Calculated properties

At the r²SCAN+rVV10 level, the etch step (*N)2Si(OH)2 + H2O(g) + H2O(g) → (*N)Si(OH)3 + *NH + H2O(g) (H2O breaking the Si-N back bond, with a second H2O as the proton's relay; once the site has reacted with 1 H2O) on β-Si3N4(10-10) with a mixed termination of 4.5 NH2 nm⁻² and 4.5 NH nm⁻² (A_cell = 1.32 nm²) (remark: charges from the smooth valence density) shows a partial charge (Bader) on the reacting nitrogen at the transition state of -2.12 e and a partial charge (Bader) on the reacting silicon at the transition state of 3.12 e.
According to r²SCAN+rVV10, the reaction CH3* + H* → CH4(g) (recombinative desorption) at two bonded surface atoms (In-CH3 and N-H) on otherwise clean InN(11-20) (1.40 nm² cell) (remark: the saddle covers only a later part of the step; the surface rearranged as it relaxed) has a Bader net atomic charge on the reacting N atom, transition state of -1.45 e, a Bader net atomic charge on the reacting In atom, transition state of 1.41 e, a Bader net atomic charge on the reacting H atom, transition state of 0.38 e and a Bader net atomic charge on the reacting C atom, transition state of -0.41 e.